Computed values

When BiTi2ScO6 in #107 is calculated with v2-sregTM, the density of states within about 0.2 eV of the Fermi level is 0.188 states/eV per atom, the spin polarisation near the Fermi level is 78.57 % and the largest spin moment on one atom is 0.741 μB. When Mn3Si in Pm-3n (at 6 GPa) is calculated with HISS, the density of states within about 0.2 eV of the Fermi level is 0.333 states/eV per atom, the spin polarisation near the Fermi level is -0.97 % and the largest spin moment on one atom is 4.091 μB. Experiment gives Mn3Si (Heusler type, Fm-3m) at ambient pressure an ordered moment of 0.2 μB (for Mn, Mn II site, approximate). When Zr4FeNiSb2 in Pm (on the lattice of Zr4FeNiAs2) is calculated with DFT-LDA, the density of states within about 0.2 eV of the Fermi level is 0.794 states/eV per atom. When BaIrO3 in P63/mmc is calculated with OFR2, the density of states within about 0.2 eV of the Fermi level is 0.478 states/eV per atom. When A15 trimolybdenum silicide is calculated with DFT-LDA (remark: doubtful), the density of states within about 0.2 eV of the Fermi level is 0.497 states/eV per atom. When V2SnTe4 in #12 is calculated with DFT-LDA, the density of states within about 0.2 eV of the Fermi level is 0.579 states/eV per atom. When HgSnBi2 in Fm-3m (at 1.5 GPa) is calculated with rev-vdW-DF2 (remark: doubtful), the density of states within about 0.2 eV of the Fermi level is 0.639 states/eV per atom and the mean Fermi velocity is 8.490 10⁵ m/s. When Pt4MgCa2Ge3 in #115 ((110) biaxial strain, ε = -1%) is calculated with HSE, the density of states within about 0.2 eV of the Fermi level is 0.422 states/eV per atom. We ran HSE on fcc iridium in #225 ([110]–[001] shear strain: +1.5%) and found that its density of states within about 0.2 eV of the Fermi level is 0.662 states/eV per atom and its mean Fermi velocity is 10.32 10⁵ m/s. We ran rVV10 on Sn2ZnCa2 in #12 and found that its density of states within about 0.2 eV of the Fermi level is 0.306 states/eV per atom. When AlZn3Ba4 in #25 is calculated with r²SCAN, the density of states within about 0.2 eV of the Fermi level is 0.705 states/eV per atom. We ran r²SCAN on Al5AuMoW in #25 and found that its density of states within about 0.2 eV of the Fermi level is 0.180 states/eV per atom, its shear modulus (Hill average) is 100.5 GPa, its Young's modulus (Hill average) is 250.6 GPa, its Poisson's ratio (Hill average) is 0.246, its longitudinal speed of sound in a polycrystal is 5.960 km/s and its transverse speed of sound in a polycrystal is 3.457 km/s. When In2ZnAg in #166 (ε_biax = +2.4% in the (0001) plane, all other strains zero) is calculated with DFT-LDA, the density of states within about 0.2 eV of the Fermi level is 0.337 states/eV per atom. When Ag2CaSi2 in #139 ((100) biaxial strain, ε = +2.4%) is calculated with vdW-DF-C09, the density of states within about 0.2 eV of the Fermi level is 0.295 states/eV per atom, the energy relative to the unstrained cell is 10.96 meV/atom and the mean in-plane stress, positive in tension is 3.628 GPa. When Mo2W3 in #69 (+1.5% strain applied along the [001] axis) is calculated with DFT-LDA, the density of states within about 0.2 eV of the Fermi level is 0.547 states/eV per atom and the uniaxial stress, positive in tension is 5.434 GPa. When AlZnTi in #194 is calculated with LDA (VWN) (remark: doubtful), the density of states within about 0.2 eV of the Fermi level is 0.524 states/eV per atom. We ran HSE on Pt2Hf in #139 and found that its density of states within about 0.2 eV of the Fermi level is 0.417 states/eV per atom and its mean Fermi velocity is 5.401 10⁵ m/s. When cubic TaSrO3 is calculated with GGA-PBEsol, the density of states within about 0.2 eV of the Fermi level is 0.224 states/eV per atom. When Pt3RuZr2Si4 in #115 (P = 10 GPa) is calculated with r2SCAN+rVV10, the density of states within about 0.2 eV of the Fermi level is 0.322 states/eV per atom. We ran SCAN on CuIrMoW in #25 (+2% strain applied along the [010] axis) and found that its density of states within about 0.2 eV of the Fermi level is 0.644 states/eV per atom and its mean Fermi velocity is 4.149 10⁵ m/s. When PtNbSe2Te2 in #164 is calculated with PBEsol+SOC, the density of states within about 0.2 eV of the Fermi level is 0.465 states/eV per atom. We ran WC on GaHgMn2 in #123 (fixed Mn2ZnGa cell) and found that its density of states within about 0.2 eV of the Fermi level is 0.430 states/eV per atom, its mean Fermi velocity is 3.654 10⁵ m/s, its spin polarisation near the Fermi level is -33.47 % and its largest spin moment on one atom is 2.465 μB. We ran r²SCAN on Fe2Ba2OSe2F2 in #139 and found that its density of states within about 0.2 eV of the Fermi level is 0.235 states/eV per atom, its spin polarisation near the Fermi level is -99.98 %, its shear modulus (Hill average) is 35.92 GPa, its Young's modulus (Hill average) is 92.23 GPa, its elastic constant C11 is 127.6 GPa and its elastic constant C12 is 67.52 GPa. We ran GGA-PBEsol on PbPd2Sc2 in #127 ((110) biaxial strain, ε = +1.5%) and found that its density of states within about 0.2 eV of the Fermi level is 0.551 states/eV per atom and its mean in-plane stress, positive in tension is 2.168 GPa.